Simulation summary

Task: estimate the r2SCAN with HSE06 band edges result for a Hg monovacancy in mercury beryllium selenide (HgBeSe<sub>2</sub>) [I-42d] (at the allowed chemical potentials that minimize its formation energy).
Answer: formation energy ΔE<sub>f</sub> with the Fermi level at the center of the bandgap 0.85 eV

Task: estimate the r2SCAN+rVV10 with HSE06 band edges result for Sb on the Se site in Ga<sub>4</sub>Sb<sub>2</sub>SeSn [I-42m] (at the allowed chemical potentials that minimize its formation energy).
Answer: formation energy ΔE<sub>f</sub> with the Fermi level at the center of the bandgap -0.09 eV